[transition-state theory on HSE06-D3(BJ)//r2SCAN+rVV10] a-Si3N4 with 4.3 NH2/nm² and 4.3 NH/nm², tricarbonyl(trimethylenemethane)ruthenium adsorbed on a full inhibitor layer of benzotriazole (bound by benzotriazole + NH2* → C6H4N3* + NH3; 3.4 per nm²), less one molecule per cell,, 1.16 nm² cell, gas at 10 Pa (remark: not checked against measurements; one patch of a glass that a learned potential made; the slab has a lower form; with estimated vibrations): log10(equilibrium coverage) of the molecularly adsorbed species at 250 °C, as a fraction of sites and with reactions neglected = -7.3